DFT results

At the ωB97X-D3(BJ) level, the product complex (PC) for the ligand exchange TaBr5(g) + AlH3(g) → TaHBr4(g) + AlH2Br(g) (singlet) shows a Mayer bond order (MBO) of the additional Br–Al bond linking the reactants of 0.69 and a total Hirshfeld charge of the reactant 1 fragment of -0.01 e.